Ti2WNi (Fm-3m), Hf substituting for Ti, substituted fraction x = 1/16 by HISS -> density of electronic states g(E) within roughly 0.4 eV on either side of the Fermi level 0.371 states/eV per atom
Cs2PdTe2 (Immm), (010) face, 8.2 Å thin film by r2SCAN meta-GGA -> surface energy γ 0.32 J/m2
Hf4IrAu (P4/mmm), (110) face, 6.8 Å thin film by MS1 -> density of electronic states g(E) within roughly 0.2 eV on either side of the Fermi level 0.966 states/eV per atom
Sn3Si4C3 (P1), neutral Si vacancy (site 3 of 4), vs. pure elements, 30 atoms/cell by SevenNet-l3i5 (machine-learned potential) (remark: doubtful: a label or description may not fit the structure that was computed) -> defect formation enthalpy ΔHf 0.41 eV
BiSb2Te4 (R-3m), sheet, 1 layer by HSE06+D3(BJ) (remark: doubtful) -> density of electronic states g(E) within roughly 0.2 eV on either side of the Fermi level 0.492 states/eV per atom
CaAu2Al (R-3m), (11-20) face, 6.7 Å thin film by rev-vdW-DF2 -> work function Φ 3.42 eV
PdNiSn2 (P-3m1), (10-10) face, 13.9 Å thin film by AM05 -> calculated band-gap energy 0.00 eV
TaCu2Al (P4mm), (110) face, 9.9 Å thin film by WC -> calculated band-gap energy 0.00 eV
HfPd14Al (P4/mmm), neutral Pd vacancy (site 3 of 5), vs. pure elements, 32 atoms/cell by PET-OMAD-S (machine-learned potential) -> defect formation enthalpy ΔHf 1.76 eV
SrNiF4, thin film exposing the (010) face, thickness t ≈ 7 Å (ordered-cell indices) by vdW-DF-cx (remark: not the ground state) -> CBM depth below vacuum 4.77 eV
NbCuAl2 (P4/mmm), neutral N interstitial defect, vs. pure elements, 32 atoms/cell by r2SCAN meta-GGA -> defect formation enthalpy ΔHf 0.20 eV
BaCuSnSb (Cmcm) by HSE06 hybrid DFT (remark: doubtful: it includes the strain energy of another functional's geometry) -> formation energy from the elements -0.58 eV atom⁻¹
Ba8Sb4OH2 (I4/mmm) by LAK -> calculated largest Eg near the Fermi energy 1.003 eV, calculated occupied-unoccupied gap 1.003 eV
MgMn5Se6 (P-62m) by PBEsol+DMFT -> largest screened d-shell local moment in the paramagnetic phase 4.821 μB, largest instantaneous d-shell magnetic moment 4.839 μB
Fe4CoGa (Cm) by HSE06 hybrid DFT -> magnetization M 2.23 μB per atom
CsAuTeSe2 (C2/c), (001) surface, 3.6 Å film by PET-OMat-S (machine-learned potential) -> surface energy γ 0.08 J/m2
TiWN (I41md), (110) face, 7.4 Å thin film by DFT (PBEsol) -> calculated band-gap energy 0.00 eV
Ti2Ta4Nb (P-1), (010) face, 6.1 Å thin film by HSE12s -> density of electronic states g(E) within roughly 0.2 eV on either side of the Fermi level 0.888 states/eV per atom
BaScCuTe3 (P21/m), (010) face, 8.5 Å thin film by DFT (PBEsol) -> surface energy γ 0.48 J/m2
MgI2 (R-3m), sheet, 2 layers by HSE06+D3 -> CBM depth below vacuum 2.52 eV
Ag2MnSnS4 (I-4), Bi substituting for Sn, substituted fraction x = 1/4 by r2SCAN+rVV10 -> net spin magnetic moment per cell 0.963 μB, maximum atom-resolved spin moment 4.282 μB
In2AlAs3 (P-3m1), (10-10) surface, 6.8 Å film by r2SCAN meta-GGA -> density of electronic states g(E) within roughly 0.2 eV on either side of the Fermi level 0.188 states/eV per atom
SrHgAs2O7 (P-1), Ga substituting for Hg, substituted fraction x = 1/4 by r2SCAN meta-GGA -> unit cell dimension a 5.773 Å, cell parameter along the b axis 7.197 Å, c 7.564 Å, mean dopant–neighbour distance over the 6 closest atoms 2.031 Å, change in average atomic volume -1.806 %
BaBr2 (P31m), neutral Ba vacancy (site 2 of 2), 27-atom cell by HSE06 hybrid DFT -> calculated largest Eg near the Fermi energy 5.065 eV, calculated occupied-unoccupied gap 0.000 eV, net spin magnetic moment per cell 2 μB, maximum atom-resolved spin moment 0.246 μB